First-principles data

| Formula | Case | Functional | Remark | Quadrupole coupling C_Q of ⁷¹Ga [MHz] | Field-gradient asymmetry η |
|---|---|---|---|---|---|
| low-density a-InGaZnO$_4$ (ρ = 4.75 g/cm³) | Ga atom (neighbours O at 1.85, 1.88 and 1.90 Å; H at 1.53 Å; nearest metal Ga at 2.97 Å; 1.53 Å from the defect) at interstitial H (charge -1; as H on metal; nearest metals Ga at 1.5 Å, In at 3.0 Å, Ga at 3.2 Å, Ga at 3.4 Å and Ga at 3.5 Å) | LAK on r2SCAN geometries | such values missed their lab check; a learned potential made the glass; usually not the lowest form at this charge | -31.2 | 0.27 |